When a surface Ru atom (bonded to O and 9 Ru, and to Cl of the adsorbate; 1.1 Å below the adsorbate-free surface's top heavy atom; one of 2 alike) beside reacted SOCl2 (split into OS (on Ru) and 2 × Cl (on Ru)) on Ru(0001) with a quarter monolayer of atomic oxygen adsorbed at hcp hollows in a (2×2) arrangement (surface concentration Γ = 0.99 nm⁻²) is calculated with RPBE ΔSCF on r2SCAN+rVV10 geometries (remark: other products may be lower), the Fermi-referenced Ru 3d5/2 XPS binding energy calibrated to a single measured peak is 280.11 eV and the Ru 3d5/2 core-level shift with respect to the substrate line is 0.12 eV.

We ran PBEsol ΔSCF on r2SCAN+rVV10 geometries on a surface Ru atom (bonded to 6 Al and 4 Ru, and to Cl and Al of the adsorbate; 0.1 Å above the adsorbate-free surface's top heavy atom) beside reacted AlCl3 (split into AlCl2 (on Ru) and Cl (on Al and Ru)) on clean RuAl(110) surface (surface concentration Γ = 1.00 nm⁻²) (remark: its lab check passed, but had no case like this; its calibration, in a metal, may not carry over; other products may be lower) and found that its Fermi-referenced Ru 3d5/2 XPS binding energy calibrated to a single measured peak is 278.80 eV.